Task: estimate the optB88-vdW//rev-vdW-DF2 result for the reaction Co(tmeda)Cl2* → Co(CH3N(CH2)CH2CH2N(CH3)CH3)Cl2* + H* on Co/Si-terminated CoSi(100) precovered with 14.1 Si per nm² (1.56 nm² cell, tmeda: tetramethylethylenediamine) (remark: the same calculation in rev-vdW-DF2 missed its lab check on clean surfaces' barriers; the surface itself rearranges; an adsorbed state may be short-lived).
Answer: E$_a$ from the adsorbed reactant 1.60 eV

Task: estimate the RPBE//rev-vdW-DF2 result for bond scission in Ru(CO)$_4$* giving Ru(CO)$_3$* and CO* on the Al-terminated (100) facet of RuAl bearing 14.9 Al adatoms per nm² (in-plane cell area 1.07 nm²) (remark: the layer is metastable; the top lies below the separated reactants or products).
Answer: E$_a$ from the adsorbed reactant -0.01 eV and energy of the activated complex relative to the reactant in the gas phase -1.45 eV